Calculated properties

Zr2PtNiSn2 [R3m] (ε_[1-100] = -1.5%, uniaxial) was studied in DFT-r2SCAN, where its hole mass (harmonic mean over directions) equals 0.531 m_e.

NaBiTe2 [Fdd2] was studied in DFT-r2SCAN (remark: doubtful), where its hole mass (harmonic mean over directions) equals 0.384 m_e.

Within mBJ, W4Se7S [Cm] is found to have a hole mass (harmonic mean over directions) of 0.797 m_e.

GaAlAsP [I212121] was studied in DFT-PBEsol, where its hole mass (harmonic mean over directions) equals 0.224 m_e, its shear modulus (Hill average) equals 45.00 GPa, its Young's modulus (Hill average) equals 113.2 GPa, its Poisson's ratio (Hill average) equals 0.258 and its Vickers hardness (empirical estimate) equals 6.795 GPa.